Computed values

According to HSE06 hybrid DFT, monoclinic K3Sr2TaO6 (space group C2/m) has a theoretical band gap of 5.18 eV.